C7H11NO8Sr (space group No. 2) / r2SCAN+rVV10 shifted to the HSE06 gap / direct absorption edge (α = 1 μm⁻¹): 4.90 eV / theoretical absorption onset energy minus bandgap: 0.05 eV / direct absorption edge (α = 10 μm⁻¹): 4.99 eV / absorption coefficient at 589 nm from direct transitions: 0.00 per μm / ideal PCE at 0.5 μm absorber thickness (direct transitions only): 0.0 %
olivine FePO4 / r2SCAN+U shifted to the HSE06 gap / direct absorption edge (α = 1 μm⁻¹): 3.94 eV / theoretical absorption onset energy minus bandgap: 0.09 eV / direct absorption edge (α = 10 μm⁻¹): 4.01 eV / absorption coefficient at 589 nm from direct transitions: 0.00 per μm / ideal PCE at 0.5 μm absorber thickness (direct transitions only): 0.1 %
Sr3HgBr8 (space group R-3m) / r2SCAN+rVV10 shifted to the HSE06 gap / direct absorption edge (α = 1 μm⁻¹): 3.14 eV / theoretical absorption onset energy minus bandgap: 0.36 eV / direct absorption edge (α = 10 μm⁻¹): 3.93 eV / absorption coefficient at 589 nm from direct transitions: 0.00 per μm / ideal PCE at 0.5 μm absorber thickness (direct transitions only): 3.7 %
Cs2Mg2S3 (space group No. 12) / r2SCAN+rVV10 shifted to the HSE06 gap / direct absorption edge (α = 1 μm⁻¹): 4.15 eV / theoretical absorption onset energy minus bandgap: 0.68 eV / direct absorption edge (α = 10 μm⁻¹): 4.67 eV / absorption coefficient at 589 nm from direct transitions: 0.00 per μm / ideal PCE at 0.5 μm absorber thickness (direct transitions only): 0.3 %